We ran the study of adsorption in HSE06 (starting from r²SCAN's structures) on La2ReO5(101) in I4/m, tetragonal and found that its adsorption energy of H by HSE06 is -0.27 eV. When a (010) slab of calcium orthostannate (Ca2SnO4) in Pbam, orthorhombic is calculated with the study of adsorption in HSE06 (starting from r²SCAN's structures), the adsorption energy of H by HSE06 is 0.10 eV. We ran the study of adsorption in HSE06 (starting from r²SCAN's structures) on Ag2CdSiSe2S2(010) in Pc, monoclinic (slab: large) (remark: at this coverage) and found that its adsorption energy of H by HSE06 is 1.13 eV. When enargite-type copper selenophosphate(010) is calculated with the study of adsorption in HSE06 (starting from r²SCAN's structures) (remark: at this coverage), the adsorption energy of H by HSE06 is 0.79 eV. When Pd3Cu2(105) in P4/mmm, tetragonal is calculated with the study of adsorption in HSE06 (starting from r²SCAN's structures), the adsorption energy of H by HSE06 is -0.62 eV, the adsorption energy of CO by HSE06 is -1.964 eV and the adsorption energy of H less that of CO by HSE06 is 1.35 eV. When MgCd2O3(100) in Cmc2_1, orthorhombic is calculated with the study of adsorption in HSE06 (starting from r²SCAN's structures) (remark: at this coverage), the adsorption energy of H by HSE06 is -0.36 eV. When the (10-10) surface of V2AlC MAX phase in P63/mmc is calculated with the study of adsorption in HSE06 (starting from r²SCAN's structures), the adsorption energy of H by HSE06 is -0.56 eV. When CsAgSn3(001) in I4mm, tetragonal is calculated with the study of adsorption in HSE06 (starting from r²SCAN+rVV10's structures), the adsorption energy of H by HSE06 is 0.09 eV. When Sr4As2S(100) in I-42d, tetragonal is calculated with the study of adsorption in HSE06 (starting from r²SCAN's structures) (remark: at this coverage), the adsorption energy of H by HSE06 is 0.61 eV. We ran the study of adsorption in HSE06 (starting from r²SCAN+rVV10's structures) on the (100) surface of PtGeTe in P213 and found that its adsorption energy of H by HSE06 is -0.22 eV. We ran the study of adsorption in HSE06 (starting from r²SCAN's structures) on the (001) surface of SrRuB in P4/nmm and found that its adsorption energy of H by HSE06 is -0.343 eV. When the (010) surface of NbTe3 in Cmcm is calculated with the study of adsorption in HSE06 (starting from r²SCAN's structures), the adsorption energy of H by HSE06 is 0.36 eV. We ran the study of adsorption in HSE06 (starting from r²SCAN's structures) on Ti2Nb2C3(31-1) in C2/m, monoclinic and found that its adsorption energy of H by HSE06 is -0.994 eV. We ran the study of adsorption in HSE06 (starting from r²SCAN's structures) on CaNi3Sb2(100) in C2/m, monoclinic (remark: on one of two sides that nearly tie) and found that its adsorption energy of H by HSE06 is -0.40 eV and its adsorption energy of H less that of CH3 by HSE06 is -1.10 eV. We ran the study of adsorption in HSE06 (starting from r²SCAN's structures) on NaAlTe2(110) in I-42d, tetragonal and found that its adsorption energy of H by HSE06 is 0.90 eV. When chalcopyrite lithium gallium telluride(110) is calculated with the study of adsorption in HSE06 (starting from r²SCAN's structures), the adsorption energy of H by HSE06 is 0.86 eV. We ran the study of adsorption in HSE06 (starting from r²SCAN's structures) on MgTi2Ir3(11-20) in P-3m1, trigonal and found that its adsorption energy of H by HSE06 is -1.162 eV. When Rh2Be2Zn(001) in I4/mmm, tetragonal is calculated with the study of adsorption in HSE06 (starting from r²SCAN's structures), the adsorption energy of H by HSE06 is -0.40 eV, the adsorption energy of CO by HSE06 is -1.11 eV and the adsorption energy of H less that of CO by HSE06 is 0.71 eV. We ran the study of adsorption in HSE06 (starting from r²SCAN's structures) on the (021) surface of BaAs2O6 in C2/c and found that its adsorption energy of H by HSE06 is -0.34 eV. We ran the study of adsorption in HSE06 (starting from r²SCAN's structures) on the (100) surface of A15 Mo3Ga in Pm-3n and found that its adsorption energy of H by HSE06 is -1.10 eV. When a (010) slab of gallium(III) telluride (Ga2Te3) in Cc, monoclinic is calculated with the study of adsorption in HSE06 (starting from r²SCAN's structures) (remark: at this coverage), the adsorption energy of H by HSE06 is 0.49 eV. When SrV4O10(001) in P-1, triclinic is calculated with the study of adsorption in HSE06 (starting from r²SCAN's structures), the adsorption energy of H by HSE06 is -0.98 eV. When Li4SrCu2(010) in Cmmm, orthorhombic is calculated with the study of adsorption in HSE06 (starting from r²SCAN's structures), the adsorption energy of H by HSE06 is -0.691 eV, the adsorption energy of CO by HSE06 is -1.14 eV and the adsorption energy of H less that of CO by HSE06 is 0.45 eV. When HgBeTe2(110) in I-42d, tetragonal (slab: large) is calculated with the study of adsorption in HSE06 (starting from r²SCAN's structures) (remark: at this coverage), the adsorption energy of H by HSE06 is 1.30 eV.